crystal  case  functional  remark  energy relative to AcB CaB stacking [meV per unit cell]  interlayer spacing between the facing atomic planes [Å]  electrostatic potential step (vacuum above minus below) [mV]
bilayer of HfSSe (S-Hf-Se from the bottom) on HfSSe (Se-Hf-S from the bottom) with its upper layer shifted 1/6 of the cell's long diagonal from AcB BcA stacking  sites lettered from the bottom, anions in capitals, AcB CaB is at 1/3  r²SCAN+rVV10  not checked against measurements  38.30  3.374  -5.0